| formula | symmetry | case | theory | remark | result |
|---|---|---|---|---|---|
| Ni5Pd4Fe4 | I4/m | - | DFT-PBEsol | - | softest optical mode frequency at q = 0 (negative if unstable) 104.3 cm^-1 |
| NaCs3Te4(010) slab | Immm | film thickness 9.7 Å | r2SCAN+D3(BJ) | doubtful: it includes the strain energy of another functional's geometry | γ_surf 0.4 J m-2 |
| Zn2YBaGe2(11-20) slab | P-3m1 | film thickness 8.5 Å | r2SCAN+SOC | - | average DOS within approximately ±0.2 eV of the Fermi level 0.666 states/eV per atom |
| ZnHgS2 | Pmc21 | - | DFT-r2SCAN | - | enthalpy of formation -0.6 eV/atom |
| Ga3Na2KTe6 | C2/m | - | DFT-r2SCAN | - | volume per atom 29 A^3/atom |
| Al3AgNiPt(11-20) slab | P3m1 | film thickness 5.8 Å | DFT-r2SCAN | - | electron work function 4.4 eV |
| SnGe7Se7Te | Pm | neutral Ge on the Se site (site 2 of 7), periodic cell with 32 atoms | r2SCAN+rVV10 | - | calculated width of the largest electronic gap close to EF 0.255 eV; calculated electronic gap between occupied and empty levels 0.111 eV |
| Ir3Ru3W2 | P-6m2 | - | mBEEF | - | average DOS within approximately ±0.4 eV of the Fermi level 0.523 states/eV per atom |